Calculated properties

Compound  Space group  System  Functional  Remark  Result
CoFeSi  Pnma, no. 62  -  HISS  -  magnetic moment per atom 1.29 μB/atom
ordered In$_{0.5}$Al$_{0.5}$Se  Cc, no. 9  substitutional As on the Se site (site 2 of 2), 1/16 substitution  DFT-LDA  doubtful: it includes the strain energy of another functional's geometry  energy of substitution 1.41 eV
SnAgPd$_{4}$  C2/m, no. 12  -  r²SCAN+D3(BJ)  -  V/N 15.7 Å3/atom
NbZrHfS$_{6}$  P312, no. 149  two-dimensional structure, number of layers: 2  vdW-DF3-opt2  -  workfunction 5.63 eV
ReMoTiS$_{6}$  Cm, no. 8  -  rVV10  -  formation energy from the elements -0.98 eV atom⁻¹
Bi$_{2}$CuCs$_{5}$  R$\bar{3}$m, no. 166  neutral Bi vacancy, 32-atom cell, μ$_{i}$ = μ$_{i}$(pure element)  optB88-vdW  doubtful: it includes the strain energy of another functional's geometry  ΔE$_{f}$ 3.61 eV
La$_{3}$Te$_{2}$S  P$\bar{3}$m1, no. 164  substitutional Br on the Te site, 1/8 substitution  r²SCAN+SOC  doubtful: it includes the strain energy of another functional's geometry  energy of substitution 0.46 eV
Cd4ZnS4Te  R3m  (11-20) surface, 4.1 Å film  hybrid DFT (HSE06)  -  avg. NN distance r$_{NN}$ 2.433 Å; film thickness t from the outermost nuclear positions 3.283 Å; shortest nearest-neighbor distance 2.257 Å
CoRhHfSc  F$\bar{4}$3m, no. 216  -  hybrid DFT (HSE06)  -  density of states within about 0.2 eV of the Fermi energy 0.302 states/eV per atom; near-E$_{F}$ spin polarization 64.37 %; largest local magnetic moment (spin contribution) 1.696 μB
La2RhGe  Amm2  neutral Rh interstitial, 24-atom cell, from the pure elements  DFT (r2SCAN)  -  ΔE$_{f}$ 0.24 eV
IrWNb$_{6}$  Amm2, no. 38  -  DFT (r2SCAN)  -  density of states within about 0.4 eV of the Fermi energy 0.683 states/eV per atom
NbVO$_{4}$ (110) surface  C2/c, no. 15  8.8-Å-thick slab  SevenNet-0 (machine-learned potential)  -  surface formation energy 1.00 J/m^2
Nb5Si3  P63/mcm  Sb substituting for Nb (8-fold site), 1 in 20  DFT (r2SCAN)  -  unit cell dimension a 7.583 Å; c 5.259 Å; ⟨d$_{NN}$⟩ (dopant site, 8-fold coordination) 2.742 Å; relative variation of the volume per atom 0.849 %
NiO$_{2}$  R$\bar{3}$m, no. 166  two-dimensional structure, number of layers: 4  r²SCAN+D3(BJ)  -  electron affinity χ 7.09 eV
Ti$_{2}$ZrScP$_{2}$  I4mm, no. 107  neutral Ti vacancy, 30-atom cell, μ$_{i}$ = μ$_{i}$(pure element)  hybrid DFT (HSE06)  doubtful: it includes the strain energy of another functional's geometry  ΔE$_{f}$ 1.32 eV
MgPd9Zn2  P4/mmm  Hg substituting for Zn, 1 in 8  BEEF-vdW  -  density of states within about 0.4 eV of the Fermi energy 0.853 states/eV per atom
SnZnSiO$_{5}$  C2/c, no. 15  -  SG4  -  calculated band gap E$_{g}$ 2.58 eV
kutnahorite (MnCaC$_{2}$O$_{6}$)  -  -  mBEEF  -  largest local magnetic moment (spin contribution) 4.599 μB
α-SnO  -  substitutional Fe on the Sn site, 1/16 substitution  vdW-DF-cx  -  density of states within about 0.4 eV of the Fermi energy 0.082 states/eV per atom; near-E$_{F}$ spin polarization -43.88 %; total magnetic moment per cell 4.002 μB; largest local magnetic moment (spin contribution) 3.504 μB
Zn$_{2}$AuInNi$_{4}$  Cmmm, no. 65  -  DFT (PBEsol)  doubtful: the cell and its end members may not have kept one structure  formation energy referenced to the I4/mmm phases of Ni$_{2}$AuZn and Ni$_{2}$InZn -4.769 meV/atom
L12 PdCo$_{3}$ (111) surface  -  8.3-Å-thick slab  DFT (r2SCAN)  -  workfunction 4.89 eV
Lu2SnTe  I-42d  -  OFR2  -  V/N 38.1 Å3/atom
ordered Sn$_{0.8}$Ge$_{0.2}$Te  I4, no. 79  -  DFT-LDA  -  CBM effective mass 0.17 m_e
TaHfSe$_{2}$Te$_{2}$  Cm, no. 8  two-dimensional structure, 1-layer-thick film  HSE06+D3(BJ)  -  density of states within about 0.2 eV of the Fermi energy 0.362 states/eV per atom
K2SBr5Cl  I4mm  -  WC  -  CBM effective mass 0.32 m_e
Bi$_{2}$La$_{2}$Cs$_{2}$S  I4/mmm, no. 139  -  DFT (r2SCAN)  -  calculated band gap E$_{g}$ 0.00 eV
Rh$_{3}$Ca$_{2}$P  R$\bar{3}$m, no. 166  substitutional Pd on the Rh site, 1/12 substitution  SCAN+rVV10  -  density of states within about 0.4 eV of the Fermi energy 0.449 states/eV per atom
MgIn9Ga2  P4/mmm  Tl substituting for Ga, 1 in 4  DFT (r2SCAN)  -  density of states within about 0.4 eV of the Fermi energy 0.398 states/eV per atom
PbIn$_{2}$CaBr$_{6}$  R3, no. 146  neutral Br vacancy (site 1 of 2), cell size N$_{atoms}$ = 30  DFT (r2SCAN)  -  total magnetic moment per cell 1 μB; largest local magnetic moment (spin contribution) 0.221 μB
Sc$_{4}$S (10$\bar{1}$1) surface  R$\bar{3}$m, no. 166  8.8-Å-thick slab  DFT (r2SCAN)  doubtful: the cells may differ in a second way, such as a distortion that only some of them made, so their differences needn't come from the stated change  workfunction 3.55 eV
ordered In$_{0.5}$Al$_{0.5}$P$_{0.5}$As$_{0.5}$  Pmn2$_{1}$, no. 31  substitutional Sn on the In site, 12.5% Sn-doped  DFT (r2SCAN)  -  unit cell dimension a 4.094 Å; b-axis length 8.208 Å; c 5.808 Å; ⟨d$_{NN}$⟩ (dopant site, 4-fold coordination) 2.643 Å; relative variation of the volume per atom 0.855 %
InBiTe$_{3}$  P$\bar{1}$, no. 2  -  DSH  -  calculated maximum bandgap in the neighbourhood of the Fermi energy 1.023 eV; calculated energy separation between the highest filled and lowest empty states 1.023 eV